First-principles data

## tetragonal Sr$_2$Pt$_3$AuSi$_4$ (P-4m2), substitutional Li impurity at the Au site (LiAu), sublattice concentration 1/4
PET-OMAD-S (machine-learned potential) results
substitutional energy: 0.01 eV

## Ru7B3 (P63mc), Pt substituting for Ru (site 1 of 3), 1 in 28
MACE-MPA-0 (machine-learned potential) results
substitutional energy: -0.05 eV

## rhombohedral Zr$_3$N$_4$ (R-3m), substitutional C impurity at the N site (CN) (3-fold site), sublattice concentration 1/28
HSE06 results
substitutional energy: 3.46 eV

## monoclinic AlVO$_4$ (C2/m), substitutional Ge impurity at the vanadium site ($\mathrm{Ge_{V}}$), sublattice concentration 1/6
r²SCAN results
substitutional energy: 4.99 eV

## monoclinic HfZr$_3$Ta$_2$N$_6$ (Cm), substitutional O impurity at the N site (ON) (next to 2 Hf, 2 Ta and 2 Zr), sublattice concentration 1/18
r2SCAN+rVV10 results
remark: doubtful: it includes the strain energy of another functional's geometry
substitutional energy: -1.25 eV

## scheelite ZrGeO$_4$, substitutional Ni impurity at the Ge site (NiGe), sublattice concentration 1/4
HSE06 results
remark: doubtful: it includes the strain energy of another functional's geometry
substitutional energy: 5.07 eV

## Cu2CrSe4 (P-42m), Ga substituting for Cr, 1 in 4
PET-OMat-S (machine-learned potential) results
remark: doubtful: it includes the strain energy of another functional's geometry
substitutional energy: 1.53 eV

## monoclinic Sb$_4$Te$_3$ (C2/m), substitutional Mn impurity at the Sb site (MnSb) (site 4 of 4), sublattice concentration 1/24
MS-B86bl results
remark: doubtful: it includes the strain energy of another functional's geometry
substitutional energy: -0.41 eV

## rhombohedral V$_3$Mn$_4$Si (R-3m), substitutional Sn impurity at the vanadium site ($\mathrm{Sn_{V}}$) (8-fold site), sublattice concentration 1/12
r²SCAN results
remark: doubtful
substitutional energy: 1.52 eV

## MgP2H10O10 (P-1), Te substituting for P, 1 in 4
r2SCAN+D3(BJ) results
substitutional energy: 5.63 eV

## atokite (Pd$_3$Sn), substitutional Fe impurity at the Pd site (FePd), sublattice concentration 1/24
SevenNet-l3i5 (machine-learned potential) results
substitutional energy: 0.96 eV

## β-HgS (F-43m), substitutional Cl impurity at the S site (ClS), sublattice concentration 1/16
PBEsol results
remark: doubtful
substitutional energy: -0.33 eV